First-principles data

r²SCAN run on BaHfSnTe5 (P21/m) finished: density = 5.93 g/cm³, energy above competing phases = 110 meV/atom, cohesive energy = 3.76 eV/atom
r2SCAN+rVV10 run on Ti2SnO5 (P21/c) finished: density = 5.01 g/cm³, energy above competing phases = 23 meV/atom, cohesive energy = 6.32 eV/atom
r²SCAN run on Sc2FeRh4AlB2 (P4/mbm) finished: density = 8.00 g/cm³, energy above competing phases = 16 meV/atom, cohesive energy = 5.95 eV/atom, states at Fermi level = 0.32 per eV per atom
r²SCAN run on GaTiN2 (R3m) finished: density = 5.79 g/cm³, energy above competing phases = 97 meV/atom, cohesive energy = 5.48 eV/atom, states at Fermi level = 0.23 per eV per atom
r²SCAN run on LaAl4Si3 (Cmcm) finished: density = 3.58 g/cm³, energy above competing phases = 65 meV/atom, cohesive energy = 4.26 eV/atom, states at Fermi level = 0.35 per eV per atom
GGA-PBEsol run on CrPt (P4/mmm) finished: density = 15.35 g/cm³, energy above competing phases = 122 meV/atom, states at Fermi level = 0.80 per eV per atom
r²SCAN run on V3FeCoPd2Zn (P4mm) finished: density = 8.58 g/cm³, energy above competing phases = 81 meV/atom, cohesive energy = 4.35 eV/atom, states at Fermi level = 0.56 per eV per atom
r²SCAN run on Co4Al (I4/m) finished: density = 7.69 g/cm³, energy above competing phases = 91 meV/atom, cohesive energy = 4.62 eV/atom, states at Fermi level = 0.63 per eV per atom